IrRhTeO$_6$ (P4$_2$nm) by HSE06 -> formation energy -0.9 eV/atom
(0 1 0) ε-SnAg$_3$ surface by r²SCAN -> surface formation energy 0.8 J/m^2
GaInTl$_2$Te$_4$ (I$\bar{4}$2m), temperature: 300 by Boltzmann equation in r2SCAN+rVV10 -> mean κ$_{lat}$ at T = 300 K obtained by solving the phonon Boltzmann equation with r2SCAN force constants 0.48 W m⁻¹ K⁻¹, lattice thermal conductivity along the least conductive direction at 300 K (BTE, r2SCAN) 0.30 W m⁻¹ K⁻¹, κ$_L$,max/κ$_L$,min at 300 K (r2SCAN, BTE) 2.90, average phonon linewidth-to-frequency ratio at 300 K from the Boltzmann transport equation with r2SCAN 6.09 %, ratio of coherence conductivity κ$_c$ to total lattice thermal conductivity κ$_L$ at 300 K (BTE with the r2SCAN functional) 15.01 %
Hg$_4$As$_3$P$_5$ (P1) by r2SCAN+rVV10 -> lattice contribution to the thermal conductivity at 300 K, maximized over direction (Boltzmann equation, r2SCAN functional) 1.54 W m⁻¹ K⁻¹
(10$\bar{1}$4) CuNi$_4$Co$_3$Si$_{16}$ surface (R$\bar{3}$m), spin polarization neglected by r²SCAN -> surface formation energy 1.5 J/m^2
PtZn$_2$O$_4$ (Imma) by r²SCAN -> bulk modulus K 171 GPa
Nb$_3$NiBiPb$_3$O$_{13}$ (Cc), temperature: 300 by r²SCAN (remark: without scattering by spins) -> lattice contribution to the thermal conductivity at 300 K, maximized over direction (Boltzmann equation, r2SCAN functional) 1.02 W m⁻¹ K⁻¹, Tr(κ$_L$)/3 of the isotopically pure material at 300 K (BTE, r2SCAN functional) 0.94 W m⁻¹ K⁻¹, lattice thermal conductivity κ$_a$ at 300 K from r2SCAN BTE calculations 0.90 W m⁻¹ K⁻¹, phonon thermal conductivity along b at 300 K from r²SCAN Boltzmann transport calculations 0.89 W m⁻¹ K⁻¹, lattice contribution to the c-axis thermal conductivity at 300 K from Boltzmann transport theory at the r2SCAN level 1.01 W m⁻¹ K⁻¹
Ni$_3$Hf (Pm$\bar{3}$m) by r²SCAN -> shear modulus μ 93 GPa, Young modulus 241 GPa
NiTc$_3$La$_2$ (R$\bar{3}$m) by r²SCAN -> density 9.24 g/cm^3, E$_{compound}$ − E$_{competing}$ phases 76 meV atom⁻¹, cohesive energy (E$_{coh}$) 5.24 eV/atom, D(E$_F$) 0.99 per eV per atom
TaBeTe (Cmcm) by r²SCAN -> net spin moment 0.0 μ_B/atom
BaC18H (P-6) by r²SCAN -> formation energy -0.1 eV/atom
Sc2Si4O11 (P-1) by r²SCAN -> ε$_{inf}$ 3.06, frequency of the lowest Γ-point optical mode 53 cm⁻¹, top of the phonon spectrum at Γ with the LO–TO correction applied 1228 cm⁻¹